Computed values

Within SCAN+rVV10, LiTaNb2O8 in Cm is found to have a mixing enthalpy with respect to Cm LiNb3O8 and Cm LiTa3O8 of 6.896 meV atom⁻¹.